r2SCAN gives a cubic perovskite SrVO3(110) slab (half a layer of O termination above SrVO) a mean tensile surface stress (τ_11 + τ_22)/2 of -0.4 N/m.
r2SCAN gives a Fe3CoB4(100) slab (Pm) (CoB termination above FeB) a WF of 4.8 eV.
HSE06 gives a random alloy of CuAl0.875In0.125Se2 (I-42d) a theoretical E_g (with SOC) of 1.97 eV and a theoretical bowing constant of the band gap of 0.97 eV.
r2SCAN predicts that a neutral vacant O site in Sr2PdO3 (Immm) (Wyck. 2d, frac. coords [0.5, 0, 0.5], O-rich regime) has an unrelaxed defect formation energy of 3.75 eV and a ΔM_net of 0.0 Bohr magnetons.